Computed values

| Crystal | Space group | Method | Result |
|---|---|---|---|
| Pt3Ag | R-3m | DFT (r2SCAN) | Pt 5d partial density of states at the Fermi level per eV per Pt atom 1.22; Ag 4d partial density of states at the Fermi level per eV per Ag atom 0.091 |
| BiGe2Te4 | Cmcm | r2SCAN+rVV10 | CIELAB lightness 85; CIE 1976 a* coordinate 0.00; CIELAB yellow-blue coordinate b* 1; colour coordinate C* (CIELAB) 1 |
| HfTiFe4 | F-43m | DFT (r2SCAN) | density of states at the Fermi energy 0.59 per eV per atom |
| LaNi3 | R-3m | DFT (r2SCAN) | intraband plasma frequency 2.31 eV; r.m.s. Fermi speed 1.64 ×10⁵ m/s; bulk resistivity × electron mean free path 19.7 ×10⁻¹⁶ Ω m²; smallest principal plasma frequency 2.10 eV; maximum plasma frequency 2.40 eV; product of resistivity and electron mean free path along the most favourable axis 18.3 ×10⁻¹⁶ Ω m² |